Calculated properties

crystal & symmetry & case & method & remark & result \\
\hline
yttrium and molybdenum co-doped tetragonal-phase HfO$_2$ (P42/nmc), at 6.25% and 3.12% of cation sites, respectively & - & zero stress, one Hf$_{29}$Y$_2$MoO$_{64}$ special quasirandom structure (SQS) & HSE06 on r²SCAN+rVV10 geometries & not checked against measurements & calculated bandgap (counting any defect levels) 3.7 eV \\
one Nb atom on free-standing monolayer 1H-MoTe2 with one Te vacancy in the upper face & - & where it lands from below & r²SCAN+rVV10 & - & Q$_B$(Nb) 0.75 e; Hirshfeld spin population of Nb, N↑ − N↓ 2.83 μB; total magnetisation 5 μB; distance of closest approach between Nb and Te atoms 2.68 Å; distance of closest approach between Nb and Mo atoms 3.24 Å \\
amorphous oxide with a metal composition of In:Ga:Zn = 3:1:2 & - & O atom (bonded to 2 In and 1 Ga; 3.11 Å from the defect) at an O vacancy with one H 3.6 Å away (charge -1; as H on metal; the missing O was bonded to 3 In and 1 Ga; the metals nearest to the vacant site are Zn at 1.5 Å, Ga at 1.6 Å, In at 2.5 Å, Zn at 2.8 Å and Zn at 3.5 Å) & r2SCAN & such values missed their lab check; a learned potential made the glass; it may ionize in a larger cell; metals trap two of the electrons, and in HSE06 such forms are almost never as stable as charge +1 & ¹⁷O NMR quadrupolar coupling parameter C_Q 4.49 MHz; electric-field-gradient (EFG) asymmetry η 0.13 \\
Ga vacancy point defect near the junction of GaN(0001) and Al$_{0.5}$Ga$_{0.5}$N lattice-coherent with it in the plane & - & 3.5 Å from interface 2 into the Al$_{0.5}$Ga$_{0.5}$N facing the N-polar (000$\bar{1}$) face of GaN, bonded to 4 N & HISS & one site in one model; the defect moves or rebonds away from this site; a broken-symmetry spin state; the same calculation in HSE06 missed its lab check & spacing of the (q/q−1) and (q+1/q) charge transition levels, U_eff = ε(q/q−1) − ε(q+1/q), at q = +2 -1.25 eV; spacing of the (q/q−1) and (q+1/q) charge transition levels, U_eff = ε(q/q−1) − ε(q+1/q), at q = +1 1.30 eV \\
amorphous oxide with a metal composition of In:Ga:Zn = 2:1:1 & - & In atom (with a share of the trapped electrons; neighbours O at 2.17, 2.20, 2.22, 2.24 and 2.32 Å; nearest metal In at 2.78 Å; 3.2 Å from the defect) at interstitial H (charge -1; as a hydroxyl; nearest metals In at 2.4 Å, Ga at 2.5 Å, In at 2.8 Å, In at 2.8 Å and In at 3.2 Å) & r²SCAN ΔSCF & not checked against measurements; a learned potential made the glass; it may ionize in a larger cell; metals trap two of the electrons, and in HSE06 such forms are almost never as stable as charge +1; includes a lasting rearrangement of the glass; without the cell's charged background, about 0.2 eV higher per unit of positive charge & ΔBE(In 3d) relative to the In mean in the defect-free film -0.76 eV \\
gaseous Pd(NH2)(acac) & - & name: (acetylacetonato)(amido)palladium & ωB97M-V//ωB97X-D3(BJ) & - & ΔE$_{relax}$ (cation, neutral geometry → cation geometry) -0.78 eV; energy of the optimised anion relative to the vertically formed anion -0.59 eV \\
Ir(c-C(CH$_2$CH$_2$)CHCHCHCH)* → Ir* + c-C(CH$_2$CH$_2$)CHCHCHCH* on Ir(100) & - & - & rev-vdW-DF2 & this method missed its lab check; an adsorbate's ring lies on the surface, and has nearly left its metal; the surface itself rearranges; the barrier may be far too high, as the path may not begin at the reactant's lowest pose; only an estimate, as no saddle converged & E$_{TS}$ − E$_{IS}$, with the adsorbed reactant as initial state 0.68 eV \\
α-cristobalite SiO2(101) with 4.9 single silanols per nm² & - & band of the torsion of OH bonded to Si (mixed with the antisymmetric Si-O stretch of O bonded to two Si; one mode per cell) at the reacting site after the step O-H* + SiMe3(NC4H8) → O-SiMe2(NC4H8)* + CH4, 1.6 nm² cell & r²SCAN+rVV10 & the product may have lower forms & assigned motion's contribution to the vibrational band 32 % \\
h-BN & P63/mmc & Al on B's site next to B on N's site, at the measured lattice, charge +1, spin 1/2, about Cs symmetry, nucleus: N with 3 B at 1.45 to 1.47 Å, 2.41 Å from the atom with the most spin, mean of 2 alike & DD-PBE0 on HSE06 geometries & - & a$_{iso}$(¹⁴N) 2.05 MHz; axial part b of the ¹⁴N hyperfine interaction (A∥ = a$_{iso}$ + 2b) 1.78 MHz; ¹⁴N nuclear quadrupole coupling constant -0.41 MHz; Voronoi spin population of the atom 0.029 electrons \\
bare bixbyite Y2O3(111) & - & O atom (in CHO2; bonded to C, and to Y of the surface) of reacted HCOOH (split into CHO2 (on Y) and H (on O)), coverage 0.52 per nm² & r²SCAN ΔSCF on r²SCAN+rVV10 geometries & its lab check passed, but had no case like this; other products may be lower; less sure, as electrons probably drifted into a level that the hole pulls down & E$_B$(O 1s) (adsorbate-free surface E$_{vac}$ = 0, calibrated to one experimental line) 537.11 eV; O 1s CLS relative to the substrate component 3.30 eV; final-state relaxation term in BE(O 1s) − BE(substrate O 1s) 1.44 eV \\
ZnF$_2$(110) + 1 ZnF$_2$ unit & - & reaction Zn(HCOO)2* → Zn(HCOO)2(g) at the added Zn atom (originally bonded to 5 F), 1.65 nm² supercell & r²SCAN+rVV10 & not checked against measurements & desorption energy of the volatile etch product 3.18 eV \\
hydroxylated ($\bar{1}$11) face of monoclinic-phase HfO$_2$ with singly coordinated OH at 2.3 nm⁻² and bridging OH at 2.3 nm⁻² & - & band of the O-H stretch of hydrogen-bonded OH bonded to two Hf (the lower in wavenumber of 2 such; one mode per cell) at the reacting site after the step O-H* + MoF6 → O-MoF5* + HF, 1.3 nm² surface cell & r²SCAN+rVV10 & other bonds also changed, which the equation doesn't show; the product may have lower forms & average bond length for the stretching mode 0.994 Å; longitudinal interatomic force constant (Cartesian IFC) of the bond 35.5 eV/Å²; d(H···O) 1.78 Å \\
wurtzite GaN & P6$_3$mc & pair made of a Ca substitutional on Ga and a Cd substitutional on Ga, charge -1, spin 1/2, about Cs symmetry, nucleus: Ga with 4 N at 1.90 to 1.94 Å, 1.9 Å from the atom with the most spin, mean of 2 alike & HSE06 & the isotropic part lacks core polarization & gallium-69 contact hyperfine constant -93.8 MHz; anisotropic part (A∥ − a$_{iso}$)/2 of the ⁶⁹Ga hyperfine interaction -1.16 MHz \\
the reaction Rh(EtCp)(cod)* → Rh(cod)* + (EtCp)* on Rh(211) & - & cod: 1,5-cyclooctadiene & optB88-vdW//rev-vdW-DF2 & the same calculation in rev-vdW-DF2 missed its lab check; an adsorbate's ring lies on the surface, and has nearly left its metal; the barrier may be far too high, as the path may not begin at the reactant's lowest pose & E$_{TS}$ − E$_{IS}$, with the adsorbed reactant as initial state 0.47 eV \\
subsurface B interstitial in NiSi(010) (Ni/Si termination) & - & axes b < a < c, 1.7 B atoms/nm², most stable site 2.15 to 4.3 Å deep & RPBE on rescaled rev-vdW-DF2 geometries & the same calculation in rev-vdW-DF2 missed its lab check on pure metals & energy change on absorbing one boron atom from BH$_3$ gas, leaving 3/2 H$_2$ in the gas phase (negative if energy is released) 0.89 eV; energy difference ΔE with respect to B at the surface adsorption site 1.13 eV \\
wurtzite AlN & P63mc & Ga on Al's site next to a vacancy of Al, net spin 1 μB at charge -2 and 0 μB at charge -3, in a metastable form at charge -2 & HSE06 & such values missed their lab check & energy released on relaxing charge state -2 from the equilibrium geometry of charge state -3 to its own 0.69 eV; Huang-Rhys parameter for charge state -2, from the relaxed geometry of charge state -3 14; effective phonon frequency ħΩ for charge state -2 in the -2/-3 configuration coordinate diagram 41 meV; energy released on relaxing charge state -3 from the equilibrium geometry of charge state -2 to its own 0.80 eV; Huang-Rhys parameter for charge state -3, from the relaxed geometry of charge state -2 15; effective phonon frequency ħΩ for charge state -3 in the -2/-3 configuration coordinate diagram 45 meV \\
ZnO (P63mc) with Tl on 6.25% of the Zn sites (2.6×10²¹ cm⁻³) & - & periodic array of neutral dopants, at the undoped r2SCAN lattice, no spin-orbit coupling & TASK on r²SCAN geometries & not checked against measurements; its carriers are neither clearly free nor bound & calculated mean position of the majority-spin Tl s level in the band gap with respect to the valence band top 1.82 eV; calculated bottom of the majority-spin Tl s level in the gap above the valence band edge 0.91 eV; calculated upper band edge of the in-gap Tl s level (majority spin) above the VB edge 2.11 eV; percent occupancy of the majority-spin Tl s level in the forbidden gap 78 %; share on Tl of the majority-spin Tl s level in the gap 35 % \\
rhombohedral LiNbO$_3$ & R3c & Cu substitutional on Nb & DD-RSH-CAM & less sure for a partly filled d or f shell; a charge may not be stable; this method missed its lab check & (-4/-3) CTL above the VBM 5.98 eV; (-4/-3) CTL below the CBM 0.21 eV \\
uncoated NiAl(110) substrate & - & ordered monolayer of the phosphonic acid C18H39O3P (R-PO(OH)2 → RPO3* + H2, R = octadecyl), 4.33 molecules/nm², 1 per cell & optB88-vdW on rev-vdW-DF2 geometries & this kind of calculation missed its lab check; such changes were mostly too negative; noisy by about 0.05 eV & ΔWF upon coating -1.98 eV \\
amorphous In-Zn-O with In:Zn = 1:2 & - & O atom (neighbours Zn at 1.96 Å (which has 4 O), Zn at 2.03 Å (4 O), Zn at 2.05 Å (4 O), Zn at 2.24 Å (5 O)), melt-quench model no. 2, without defects, 1 eV smearing, energy calibration from the experimental ZnO peak position & r²SCAN with a full core hole & not checked against measurements; a learned potential made the glass & O K-edge absorption cross section at the 1st of 3 peaks 1.15 Mb; σ$_{peak}$ (O K-edge, 2nd of 3 peaks) 0.71 Mb; O K-edge XAS peak height (absolute cross section, 3rd of 3 peaks) 0.44 Mb \\
F on O's site in amorphous InGaZnO4 (cooled at 270 K/ps) & - & at an O site originally bonded to Zn at 1.93 Å, In at 2.06 Å, In at 2.13 Å & DD-PBE0 & a learned potential made the glass; not checked against measurements; one site in one model & Fermi level, counted upwards from the conduction band minimum, at which the ion takes two electrons and parts into a neutral O vacancy and a distant ion (charge +1) 0.40 eV \\
vacancy-compensated In-doped ZrO$_2$ (monoclinic, P21/c) with 6.25% In on cation sites and 1.56% vacancies on O sites & - & in-plane lattice fixed to the polar phase's (001) plane at -2% biaxial strain, most stable orientation of this phase, one Zr$_{30}$In$_2$O$_{63}$ special quasirandom structure & r2SCAN & not checked against measurements & energy difference from the polar Pca2_1 film, E − E$_{film}$(Pca2_1) -39.4 meV per formula unit \\
reaction CH* → C* + H* on Al/Cu-terminated θ-CuAl2(101) & - & - & optB88-vdW//rev-vdW-DF2 & not checked against measurements; the surface itself rearranges & ΔE$_{rxn}$ (species adsorbed separately) 0.30 eV \\
Ta$_2$N & P$\bar{3}$1m & He at an interstitial site, He partial pressure 1 bar, compound phases not considered & r²SCAN+rVV10 on rescaled r²SCAN geometries & not checked against measurements & log10 of the equilibrium concentration of dissolved He in atoms per host atom at 100 °C -70.8; log10 of the equilibrium concentration of dissolved He in atoms per host atom at 400 °C -42.1; log10 of the equilibrium concentration of dissolved He in atoms per host atom at 800 °C -28.7 \\
a-In-Ti-O (In:Ti = 5:1) containing an H_i defect & - & - & HSE06 (relaxed in HSE06) & a learned potential made the glass; not checked against measurements; some of its traps are shallow in r2SCAN, and may ionise in a larger cell & std. dev. across sites of the relative energy of OH with two neighboring trapped electrons vs. the hydride (charge -1) 0.40 eV \\
diamond cubic Si & Fd$\bar{3}$m & Se-vacancy complex, minimum-energy configuration at every charge state & r2SCAN & the spin is unsure; one charge would lose its carrier to a band & (-1/0) CTL above the VBM 0.83 eV; pressure coefficient of ε(0/-1) − E$_V$ -27 meV/GPa; shift per unit pressure of the (0/-1) trap depth measured from the conduction band edge, E$_C$ − E$_T$ 9 meV/GPa \\
B4 ZnO & - & vanadium substitutional on Zn, spin-polarized, total moment 0 μB at charge state +3 and 1 μB at charge state +2 & DD-r²SCAN & - & (+2/+3) CTL above the VBM 0.93 eV; (+2/+3) CTL below the CBM 2.42 eV \\
F-decorated V_N near the interface between SiO$_2$ and the polar GaN surfaces & - & depth 5.9 Å in the GaN, N-polar (000$\bar{1}$) face against SiO$_2$, interface 2 & HSE06 & one site in one model & total spin magnetization in charge state 0 0.00 μB; distance from the F atom to its nearest bonded neighbor, Ga, in the 0 charge state 1.896 Å; IAO charge on the fluorine atom (q = 0) -0.45 e \\
layered hexagonal GaN alloyed with Be and Zr (8.33% and 8.33% of the cation sublattice, respectively), flat layers imposed & - & zero stress, one Ga$_{40}$Be$_4$Zr$_4$N$_{48}$ special quasirandom structure (SQS) & r²SCAN+rVV10 & - & average QTAIM atomic charge of Ga 1.69 e; average QTAIM atomic charge of Be 1.74 e; average QTAIM atomic charge of Zr 2.32 e; average QTAIM atomic charge of N -1.75 e \\
gaseous CoCp(CO)(thf)⁺ & - & doublet, cation of: carbonyl(cyclopentadienyl)(tetrahydrofuran)cobalt & ωB97X-D3(BJ) & - & Hirshfeld atomic charge of Co 0.19 e; net Hirshfeld charge on the C₅H₅ ligand 0.29 e; net Hirshfeld charge on coordinated CO 0.15 e; Hirshfeld charge of the coordinated thf 0.37 e; Hirshfeld spin population on the Co atom 0.96; integrated spin density on the cyclopentadienyl moiety (Hirshfeld partitioning) 0.01 \\
CH$_3$OH* → CH$_2$OH* + H* on Ru(10$\bar{1}$5) precovered with 1.2 dmpd nm⁻² & - & 1.69 nm² cell, dmpd: 2,4-dimethylpentadienyl & r²SCAN+rVV10//rev-vdW-DF2 & the same calculation in rev-vdW-DF2 missed its lab check on clean surfaces' barriers; the clean surface's cell may differ in width & transition-state destabilisation relative to the clean surface, both energies referenced to the gas (positive = less stable) 0.27 eV \\
Cl at the Au Σ11 (113) symmetric tilt GB with [1$\bar{1}$0] tilt axis (fcc) & - & one impurity atom per 0.71 nm² & RPBE & only its sign in r2SCAN was checked against measurements & Rice-Wang ΔW$_{sep}$ per solute, most favorable free-surface site on either side of the fracture (< 0 embrittling) -2.11 eV \\